Compound & Symmetry & Case & Method & Remark & Result \\
\hline
the reaction Al(C2H5)2F* → Al(C2H5)F* + C2H5* on Al-terminated Ni2Al3(10-11) & - & - & harmonic transition-state theory on optB88-vdW//rev-vdW-DF2 & the same calculation in rev-vdW-DF2 missed its lab check on barriers & log10 of the forward rate constant in s⁻¹ (200 °C) 8.2; log10 of the forward rate constant in s⁻¹ (300 °C) 8.8; log10 of the forward rate constant in s⁻¹ (400 °C) 9.3; log10 of the backward rate constant in s⁻¹ (300 °C, per site at unit coverages) 7.0; log10 of the reaction probability per collision from the gas (300 °C) 0.0 \\
SiO2/Si3N4 interface & - & O atom (bonded to 3 Si at 1.78 to 1.92 Å; 4.4 Å from the defect's centre; 1.7 Å into the amorphous SiO2 from the interface) at an O vacancy (charge +2; 5.2 Å into the amorphous SiO2 from the interface) in a stack & r2SCAN ΔSCF on HSE06 geometries & atoms' shifts narrowly missed their lab check; one small model of the interface; not converged with the cell's size & core-level O 1s binding-energy shift (relative to the mean line inside the amorphous SiO2 without the defect) 2.59 eV \\
theta-Al2O3 & C2/m & F on O's site next to Hf on Al's site, charge -1, spin 1/2, on the O site with 3 Al at a mean 1.83 Å and the Al site with 6 O at a mean 1.93 Å, about C1 symmetry, nucleus: O with 3 Al at 1.76 to 1.81 Å, 3.26 Å from the atom with the most spin & r2SCAN on HSE06 geometries & in a test radical the isotropic part was over 25% off the all-electron value & isotropic ¹⁷O hyperfine coupling a -47.9 MHz; axial ¹⁷O hyperfine coupling b (A∥ = a + 2b) -7.23 MHz \\
a-Ga-Zn-O (cation ratio Ga:Zn = 1:2) & - & Ga atom (bonded to 5 O; 3.77 Å from the defect) at an O vacancy with one H 2.6 Å away (charge -1; as H on metal; the missing O was bonded to 4 Zn; the metals nearest to the vacant site are Zn at 1.5 Å, Zn at 1.6 Å, Zn at 1.8 Å, Zn at 2.1 Å and Zn at 3.5 Å) & r2SCAN & not checked against measurements; a learned potential made the glass; metals trap two of the electrons, and in HSE06 such forms are almost never as stable as charge +1; without the cell's charged background, about 0.2 eV higher per unit of positive charge; with the core hole its sign may differ & initial-state Ga 1s binding-energy shift (relative to its element's mean in the defect-free film) 0.12 eV; initial-state Ga 1s binding-energy shift (relative to the same atom without the defect) -0.06 eV \\
CH2CHCH2(ads) → CH2CHCH(ads) + H(ads) on TiN(100) with mixed N/Ti termination & - & - & optB88-vdW//rev-vdW-DF2 & not checked against measurements & reaction energy (each species adsorbed separately) 1.61 eV \\
initially bare 4H-SiC(11-20) after adsorption of 14.9 Cl per nm² & - & reaction 1/2 Cl2(g) → Cl(surface), lateral cell area of 1.07 nm² & r2SCAN+rVV10 & this method missed its lab check on metals; a rebuilt layer, which a real surface needn't reach & mean reaction energy (from zero up to this coverage) -1.93 eV; mean reaction energy (from 11.2 per nm² up to this coverage) -1.64 eV \\
Ge(100)-(2×1):H,OH with one of each on every dimer and all OH along the same edge of the row & - & C atom (in C6H18HfN3; bonded to 3 H and N; one of 6 alike) of the adsorbed product of the step O-H* + Hf(NMe2)4 → O-Hf(NMe2)3* + HNMe2, surface coverage 0.78 nm⁻² & r2SCAN ΔSCF on r2SCAN+rVV10 geometries & not checked against measurements; the product may have lower forms & core-level C 1s binding-energy shift (relative to C bonded to 3 H and N in gaseous Hf(NMe2)4, a mean over 8 such atoms) -0.65 eV; initial-state part of the C 1s shift (relative to C bonded to 3 H and N in gaseous Hf(NMe2)4, a mean over 8 such atoms) 0.44 eV; final-state (screening) part of the C 1s shift (relative to C bonded to 3 H and N in gaseous Hf(NMe2)4, a mean over 8 such atoms) -1.09 eV \\
an extra N atom in amorphous TaC & - & in one cell, at the highest saddle of the easiest endless path, with nearby atoms Ta 1.91, Ta 1.98, Ta 2.00 Å away, without zero-point energy & RPBE on rescaled r2SCAN geometries & not checked against measurements; a cell of the glass isn't fully settled; the settled glass's own saddles weren't calculated, which makes the barrier unsure; the chain of hops may not join up in DFT; for H in metallic glasses such barriers are mostly above the measured ones; a learned potential made the glass & activation energy of permeation (per atom, from N2 gas) 2.12 eV \\
product complex of the vapor-phase ligand redistribution GaF3 + Ga(CH3)3 → Ga(CH3)F2 + Ga(CH3)2F & - & total electron spin 0 & r2SCAN-D4//ωB97X-D3(BJ) & not checked against measurements & enthalpy at 298 K relative to the separated reactants -254.0 kJ/mol \\
clean β-Si3N4(0001) slab & - & Si atom (in C5H16NSi2; bonded to N and 3 C) of reacted SiMe3(NHSiMe3) (split into C5H16NSi2 (on N and Si) and CH3 (on Si)), surface coverage 0.67 nm⁻² & PBEsol ΔSCF on r2SCAN+rVV10 geometries & not checked against measurements; the surface is metastable, as it has a lower form; other products may be lower & core-level Si 2p3/2 binding-energy shift (relative to Si bonded to N and 3 C in gaseous SiMe3(NHSiMe3)) 1.13 eV \\
ZrHfO4 & Pc, no. 7 & Ag replacing Hf (Ag_Hf), polar orthorhombic phase, Hf and Zr in alternate (001) planes, charge +1, spin 1, about C1 symmetry, nucleus: Zr with 7 O at 2.02 to 2.26 Å, 4.37 Å from the atom with the most spin & r2SCAN on HSE06 geometries & hardly checked against measurements for such a metal; a lower, rearranged state exists; the isotropic part is numerically unsure by about 3 MHz; the isotropic part lacks core polarization; in a test radical the isotropic part was over 25% off the all-electron value & isotropic ⁹¹Zr hyperfine coupling a 6.10 MHz \\
the reaction SiH3Cl* → SiH3* + Cl* on Si-terminated NiSi2(111) precovered with 7.8 CO per nm² & - & 1.15 nm² cell & r2SCAN+rVV10//rev-vdW-DF2 & the same calculation in rev-vdW-DF2 missed its lab check on clean surfaces' barriers; the layer has a lower arrangement that the search missed; the surface itself rearranges; counts from the reactant's rearranged layer; the top may be too high, as its layer is in a higher form than the reactant's; the layer is metastable & energy of the transition state relative to the gas-phase reactant 0.92 eV \\
Ir(111) slab with a p(2×2) array of O adatoms in threefold fcc positions (¼ monolayer) & - & O atom (in Cl3MoO; bonded to Mo, and to Ir of the surface) of reacted MoOCl4 (split into Cl3MoO (on Ir and O) and Cl (on Ir)), surface coverage 0.98 nm⁻² & r2SCAN ΔSCF on r2SCAN+rVV10 geometries & its lab check passed, but had no case like this; other products may be lower & core-level O 1s binding energy (from the Fermi level, calibrated to one measured line) 530.32 eV \\
Si & Fd-3m & ordered alloy with N on 1 of 16 Si sites, neutral Si15N cell of symmetry R3m, in tension along [111], other stresses relaxed & RPBE & the cell distorts with no load, and only one orientation of that was followed & true tensile stress (at 1% tensile strain) 1.31 GPa; true tensile stress (at 2.5% tensile strain) 3.26 GPa; true tensile stress (at 5% tensile strain) 6.37 GPa; true tensile stress (at 7.5% tensile strain) 9.17 GPa; true tensile stress (at 10% tensile strain) 11.5 GPa; true tensile stress (at 12.5% tensile strain) 13.4 GPa \\
thermal ALD of RhSi on Si-terminated MnP-type RhSi(011) (axes b < a < c) from [RhCl(CO)2]2, then SiH3N(CH3)2 & - & doses: 10 Pa for 2 s then 100 Pa for 10 s, with 5 s purges & a mean-field microkinetic model on optB88-vdW//rev-vdW-DF2 (worse than guessing on published processes) & this model missed its lab check; growth from the precursor alone may be false; the model has no sink for the precursor's carbon, so any that stays limits growth; some by-products' volatility is assumed; saturation is unsure, as dense layers rebuild the surface; no growth of RhSi, with solid C favoured; that may be false, as this functional puts deposition too far uphill & net Rh growth per cycle (100 °C) 0.017 atoms/nm²; net Si growth per cycle (100 °C) 0.022 atoms/nm² \\
Na2Si2O5 (amorphous) & - & reaction Na-O + H2 → Na-H + H-O of one molecule with one Na-O bond, lowest located in a site search for this bond type & r2SCAN on r2SCAN+rVV10 geometries & the same calculation in r2SCAN+rVV10 missed its lab check on reaction energies; a learned potential made the glass; the search is unsure in glasses with a metal; the attacked bond doesn't fully break & reaction energy (from the free gas and the empty glass, negative if favourable) 0.64 eV \\
reaction (Cp)* → cyclo[CCHCHCHCH]* + H* on Si-terminated PtSi(011) (axes b < a < c) precovered with 15.8 Si per nm² & - & simulation cell of 1.58 nm² in the surface plane & rev-vdW-DF2 & the surface itself rearranges; the search may have missed a lower arrangement of the layer & C-H distance in the transition state (breaking bond) 1.69 Å; magnitude of the transition state's imaginary frequency (rigid slab) 744 cm-1; net Bader charge on the adsorbate in the transition state -1.24 e; zero-point correction to the forward barrier -0.21 eV \\
one S atom filling a single Si vacancy 1.9 Å beneath the Co/Si-terminated (110) facet of CoSi2 & - & - & BEEF-vdW on rescaled rev-vdW-DF2 geometries & the same calculation in rev-vdW-DF2 missed its lab check on pure metals & substitution energy (S taken from gaseous H2S minus H2, Si returned to solid Si) 1.14 eV; segregation energy (from the like site 3.8 Å deep, negative if this site is favored) 0.13 eV \\
amorphous Y2Si2O7 & - & one Kr atom, at one cell's bottleneck, in a ring of 4 Y, 1 Si and 5 O atoms, centred 1.51 Å from the nearest atom of the undisturbed glass, closest contact Kr to O 2.53 Å & PBE0-D3(BJ) on r2SCAN+rVV10 geometries & not checked against measurements; a learned potential made the glass; bonds of the glass change; counted from a lower form of the glass; a lower path may be missing & barrier to permeation (highest point of the easiest path through the glass, relative to the free gas) 4.52 eV; barrier to diffusion (highest point of the easiest path through the glass, relative to the lowest site) 3.32 eV \\
single Sc atom on freestanding 1H-MoTe2 monolayer with an Te divacancy formed by removing the top and bottom Te atoms of one column & - & - & HSE06+rVV10 on r2SCAN+rVV10 geometries & not checked against measurements; leaving the opening costs more; at its deepest site the atom has taken the place of one Mo, which it pushed off & barrier to pass through the sheet from its deepest site 1.46 eV \\
bare (-111)-oriented monoclinic ZrO2 surface & - & ordered monolayer of the sulfonic acid C4H10O3S (R-SO3H → RSO3* + H*, R = butyl, H* on a surface anion), grafting density 4.51 molecules/nm², 2 per simulation cell & r2SCAN+rVV10 on rev-vdW-DF2 geometries & not checked against measurements & reaction energy per molecule (from the uncoated surface and the gas, negative if favourable) -2.79 eV \\
near-interface oxygen vacancy at the Al2O3/In0.5Ga0.5As(001) interface with cation termination & - & 0.0 Å into the amorphous Al2O3 from interface 2, the lower cation-terminated (001) face of In0.5Ga0.5As against Al2O3, total charge +1, reaction: H in the O vacancy → the vacancy + H on a nearby anion & HISS & one path at one site in one model; not checked against measurements & forward barrier 2.05 eV \\
CH3CH(CH2)CH3-precovered (3.6 nm⁻²), Al-terminated Al3Ti(110) with adsorbed TiBr4 & - & simulation cell of 1.4 nm² in the surface plane & RPBE//rev-vdW-DF2 & the same calculation in rev-vdW-DF2 missed its lab check on clean surfaces; the program warned about an electronic state; an adsorbed state may be short-lived; it binds differently on the clean surface & change in adsorption energy from the clean surface (positive if weaker) 1.37 eV \\
a single Bi adatom at an A step (with a square microfacet) of Zn(0001) & - & - & r2SCAN+rVV10 & - & energy at the step's foot relative to the terrace -1.136 eV \\